Simulation summary

Task: estimate the PBEsol result for the 180° DW on (31-40) in wurtzite-type MgSe (IDB* structure, kink-kink separation 3.5 cells, kink-mediated wall motion using the existing kinks) (remark: not checked against measurements).
Answer: domain wall energy per unit area 81.6 mJ/m², Peierls barrier of the domain wall per unit area 41.9 mJ/m² and polarization change from one side of the DW to the other 99.9 μC cm⁻²

Task: estimate the r2SCAN with semicore states result for an O atom (bonded to 3 Ga at 1.86 to 1.93 Å) (the 2nd highest in coupling of 3 such) in amorphous ternary oxide containing gallium and zinc in a mole ratio of 5 to 1 (defect-free, melt-quenched sample 1) (remark: such values missed their lab check; a learned potential made the glass).
Answer: ¹⁷O quadrupole coupling constant (C_Q) 6.19 MHz

Task: estimate the rev-vdW-DF2//r2SCAN+rVV10 result for H2 adsorbed on a full inhibitor layer of 2,2,6,6-tetramethyl-3,5-heptanedione (enol) (bound by Hthd + OH* → C11H19O2* + H2O; 1.4 per nm²) on amorphous SiO2 with 4.1 OH per 100 Å² of surface (slab cell with a surface area of 1.45 nm²) (remark: r2SCAN+rVV10 missed its lab check on layers' densities and losses; one patch of a glass that a learned potential made; the reference surface relaxed to a lower form; the slab has a lower form).
Answer: adsorption energy for molecular (undissociated) adsorption, negative if favourable -0.06 eV

Q: What does r2SCAN with HSE06 band edges + a polaron self-interaction correction give for the Ta_Zr defect in monoclinic ZrO2 [P21/c, no. 14] (optimal growth conditions for doping, Ta at -0.09 eV and Zr at -2.66 eV on a chemical-potential scale where the pure elements are 0) (remark: not checked against measurements)?
A: The E_form at the VBM (q = 0) is 0.40 eV.

Q: What does r²SCAN give for an O atom (bonded to 1 In and 2 Ga; 3.38 Å from the defect) at interstitial H (charge +1; as a hydroxyl; nearest metals Ga at 2.3 Å, Zn at 2.4 Å, Ga at 2.7 Å, Zn at 2.9 Å and Ga at 3.6 Å) in a-In–Ga–Zn–O with cation ratio In:Ga:Zn = 1:1:2 (remark: not checked against measurements; a learned potential made the glass; without the cell's charged background, about 0.2 eV higher per unit of positive charge; with the core hole its sign may differ)?
A: The initial-state O 1s binding energy relative to the average for oxygen in the defect-free film is 0.41 eV and the ΔEB(O 1s, initial state) with respect to the same site in the defect-free cell is 0.22 eV.

Task: estimate the HSE06 (relaxed in HSE06) result for F on O's site in amorphous InGaZnO4 (at an O site originally bonded to Ga at 1.84 Å, Ga at 1.88 Å, Zn at 2.03 Å) (remark: a learned potential made the glass; not checked against measurements; one site in one model).
Answer: ΔE for filling V_O with ½F2 (q = 0 → +1, EF = E_CBM, negative if favorable) -4.03 eV and ΔE for filling V_O with ½F2 (q = +2 → +1, EF = E_CBM, negative if favorable) -4.20 eV

Task: estimate the RPBE ΔSCF on r2SCAN+rVV10 geometries result for an N atom (bonded to 3 Si, and to Si of the surface) of intact adsorbed trisilylamine on bare NiSi(010), in the setting Pnma, whose b is the shortest axis (coverage 0.89 per nm²) (remark: not checked against measurements; the thin slab distorts; the surface is metastable, as it has a lower form; partly dissociated, with a bond stretched by over 18%; at best metastable, as a reacted form is lower).
Answer: EB(N 1s) + Φ(adsorbate-free surface) − EB(N 1s of N bonded to 3 Si in gas-phase SiH3(NSi2H6)) -0.69 eV

Q: What does ωB97X-D3(BJ) give for gaseous RuCl2(CO)3 (name: tricarbonyldichlororuthenium)?
A: The maximum C-Ru-Cl angle is 170 deg and the Cl–Ru–Cl angle is 90 deg.

Q: What does r2SCAN+rVV10 give for HfCl4 adsorbed on F-terminated Si(100)-(2×1) with one F per dimer atom (coverage 0.85 per nm², reacted: split into HfFCl3 (with F from the surface, on F) and Cl (on Si), 1 Hf-Cl bond opened) (remark: not checked against measurements; other products may be lower)?
A: The reactive adsorption energy E_ads vs. gas-phase adsorbate (more negative = stronger binding) is -0.85 eV.

Q: What does r²SCAN give for a free-standing 3.07 nm thick (111) film of CoSi2 [Fm-3m] (30 atomic layers, both faces Si-terminated and cut 0.77 Å above the next Co layer, with 8.2 F atoms/nm² adsorbed in an ordered layer on the top face) (remark: not checked against measurements)?
A: The energy of adsorption per fluorine atom from 1/2 F2, negative when bound, neglecting zero-point vibrations is -4.07 eV.

Task: estimate the PBEsol result for polar orthorhombic HfO2 (S.G. 29, Pca21), 4.69% O site vacancies, uncompensated (stress-free Hf32O61 cell, monodomain, 1 = long axis, 3 = polarization direction with fluorite as the nonpolar reference) (remark: not checked against measurements).
Answer: piezoelectric stress coefficient e33 -1.74 C/m2, piezoelectric stress coefficient e31 -1.31 C/m2, piezoelectric stress coefficient e32 -1.37 C/m2, piezoelectric stress coefficient e15 -0.15 C/m2 and piezoelectric stress coefficient e24 0.71 C/m2

Task: estimate the r2SCAN-D4/SMD//B3LYP-D4 result for the reaction of HF with SiH2(GeH3)–GeH3 (model compound for SiGe) that cleaves the Si–Ge linkage in aqueous solution (plus 3 explicit H2O, etchant conc. 1 M, proceeding associatively on a path other than the lowest found) (remark: this method missed its lab check; ωB97M-V's barriers for Ge and SiGe are far above those from measured etch rates).
Answer: free energy of activation ΔG_act (25 °C, max. rise from reactants or any prior minimum) 95.7 kJ/mol

Task: estimate the optB88-vdW//r2SCAN+rVV10 result for the reaction [C4H9S]* + W(CO)6 → [C4H9S]W(CO)5* + CO at a full inhibitor layer of butanethiol (bound by BuSH → C4H9S* + ½ H2; 5.6 per nm²), less one molecule per cell, on bare TiN(100) (1.78 nm² cell) (remark: not checked against measurements; other bonds change too; the reference layer relaxed to a lower form; the separated products may be too high).
Answer: reaction energy between isolated reactants and isolated products 1.74 eV

Q: What does RPBE on r2SCAN geometries give for the Au_W defect in WSi2 [I4/mmm, no. 139] (remark: not checked against measurements; may not be converged with the cell's size)?
A: The solution energy of Au relative to bulk Au and bulk W is 3.69 eV.

Q: What does r2SCAN-D4//ωB97X-D3(BJ) give for the gas-phase DEA reaction SF2 + e⁻ → SF⁻ + F (remark: not checked against measurements)?
A: The thermochemical onset at 0 K is 1.68 eV.

Task: estimate the HISS + transition-state theory with r2SCAN prefactors result for H_i defect in amorphous In-Ga-Zn oxide, cation ratio In:Ga:Zn = 1:3:6 (structure 4, 154 atoms per cell) (remark: a learned potential made the glass; the activation energy is too high, to judge by measurements).
Answer: base-10 logarithm of the defect diffusivity in cm²/s at 100 °C in the +1 charge state -17.3, base-10 logarithm of the defect diffusivity in cm²/s at 200 °C in the +1 charge state -13.8, base-10 logarithm of the defect diffusivity in cm²/s at 300 °C in the +1 charge state -11.6 and base-10 logarithm of the defect diffusivity in cm²/s at 400 °C in the +1 charge state -10.1

Task: estimate the HSE06 ΔSCF on r2SCAN geometries result for the Vac_N–B_Si pair in beta-Si3N4 (charge 0, on the N site with 3 Si at 1.73 Å, atom: N with 1 B at 1.47 Å and 2 Si at 1.76 Å, 1.5 Å from the defect) (remark: such values missed their lab check).
Answer: ΔEB(N 1s) relative to the same site in the perfect lattice 0.26 eV and N 1s core-level binding energy shift relative to the average over N sites in the perfect crystal 0.36 eV

Q: What does r2SCAN + harmonic transition-state theory give for a germanium dangling bond back-bonded to three germanium atoms near the interface of HfO2 with Ge(001) (0.7 Å into the Ge from interface 2, the lower (001) face of Ge against HfO2, total charge 0, reaction: Ge• + H2 → Ge-H + H) (remark: one path at one site in one model; the released atom ends up bonded, not free; an end point may not be fully relaxed; more than one step, with one saddle converged; only H's modes are counted; no tunnelling; not checked against measurements)?
A: The KIE (kH/kD) of the forward reaction at 125 °C is 4.6 and the KIE (kH/kD) of the forward reaction at 400 °C is 2.7.

Task: estimate the PBE0-D3(BJ)//ωB97X-D3(BJ) result for the removal of NiPr2 from gaseous ZnH(NiPr2) to leave ZnH (remark: not checked against measurements).
Answer: bond dissociation energy (BDE) at 0 K 2.93 eV

Task: estimate the optB88-vdW//rev-vdW-DF2 result for an adsorbate layer of SiH on Si-terminated C54-type TiSi2(111) (lateral cell area: 1.36 nm²) (remark: not checked against measurements; the surface itself rearranges; lies above a mixture of thinner and denser layers in rev-vdW-DF2).
Answer: mean formation energy per adsorbate at 2.2 per nm², against SiH4(g) and H2(g) -0.19 eV

Task: estimate the HSE06 on r2SCAN+rVV10 geometries result for a proton attached to N at the 180° (10-10) domain boundary in wurtzite-type AlN (IDB* zigzag wall, q = +1, 93 Å² of wall per defect, wall kept planar as it moves) (remark: not checked against measurements; the defect partly reverses its neighbours; uncorrected for its images' field, which can attract the wall).
Answer: domain-wall step barrier through the defect, easier direction 2.473 eV, activation energy of the single wall step that crosses the defect, taken in the harder direction 3.230 eV, Ea for domain-wall motion past the defect (overall, easy direction) 3.642 eV and maximum cumulative energy rise as the domain wall passes the defect, harder direction 3.667 eV

Task: estimate the PBEsol ΔSCF on r2SCAN+rVV10 geometries result for a surface Ru atom (bonded to 9 Ru, and to Cl of the adsorbate; 1.2 Å below the adsorbate-free surface's top heavy atom; one of 5 alike) beside reacted TiCl4 (split into Cl3Ti (on O and Ru) and Cl (on Ru)) on Ru(0001), with a quarter layer of O in hcp hollows (2×2) (coverage 0.99 per nm²) (remark: its lab check passed, but had no case like this; other products may be lower).
Answer: EB(Ru 3d5/2) (EF = 0, calibrated to one experimental line) 279.77 eV and ΔBE(Ru 3d5/2) vs. the substrate peak -0.22 eV

Q: What does rev-vdW-DF2 give for the sublimation 1/2 Ta2Cl10(s) → TaCl5(g) (molecular crystal, space group C2/m, 3 formula units per primitive cell) (remark: this method missed its lab check on differences between like compounds)?
A: The zero-point energy difference (gas − solid) is -2.5 kJ/mol.

Task: estimate the PBE0-D3(BJ)//ωB97X-D3(BJ) result for the gas-phase dissociative electron attachment e⁻ + BMe2(StBu) → BMe2⁻ + StBu (remark: not checked against measurements).
Answer: thermochemical onset at 0 K 4.52 eV